DFT results

Crystal & Case & Theory & Result \\
\hline
elemental silicon (Si) & complex of a substitutional zinc atom and iron in an interstitial position, charge 0, spin 2, about Cs symmetry, nucleus: Si with 4 Si at 2.36 to 2.40 Å and 1 Fe at 2.91 Å, 2.91 Å from the atom with the most spin, mean of 2 alike & HSE06 hybrid DFT & net unpaired spin inside the atomic Voronoi polyhedron 0.003 electrons; local s-channel spin population (PAW-sphere projection) 0.003 electrons; atomic d spin population ρ$_{d}$ (PAW sphere) 0.001 electrons \\
4H-carborundum & substitutional magnesium on the silicon site, 4H polytype, charge 0, spin 1, on the quasi-cubic site of Si, about Cs symmetry, nucleus: Si with 4 C at 1.86 to 1.90 Å, 1.86 Å from the atom with the most spin & r²SCAN on HSE06 geometries & net unpaired spin inside the atomic Voronoi polyhedron 0.001 electrons \\